ordered Si0.5Ge0.5 (R-3m), -0.5% biaxial strain in the (11-20) plane by PBEsol -> energy relative to the unstrained cell 0.673 meV/atom, mean in-plane stress, positive in tension -0.930 GPa
ordered W0.75Mo0.25C (Imm2) by PBEsol -> density of states within about 0.2 eV of the Fermi level 0.163 states/eV per atom